Computed values

Within HSE, the V_{Zn}-F_{O} associate in wurtzite OZn (charge 0, spin 1/2, about C1 symmetry, nucleus: Zn with 4 O at 1.94 to 2.00 Å, 2.0 Å from the atom with the most spin, the higher in isotropic coupling's size of 2 such) (remark: the isotropic part lacks core polarization) is found to have an isotropic part of the zinc-67 hyperfine coupling of -19.5 MHz and an axial component (A∥ − A_iso)/2 of the ⁶⁷Zn hyperfine tensor of -1.85 MHz.